DFT results

Within r²SCAN on HSE06 geometries, the vacancy-Si pair (V$_\text{N}$–Si$_\text{B}$) in h-boron nitride (P6$_3$/mmc) (at the measured lattice, charge +1, spin 1/2, about C2 symmetry, nucleus: B with 3 N at 1.42 to 1.45 Å, 2.48 Å from the atom with the most spin, mean of 2 alike) is found to have a nuclear quadrupole coupling constant of ¹¹B of 3.85 MHz and a net spin within the atom's Voronoi cell of 0.005 electrons.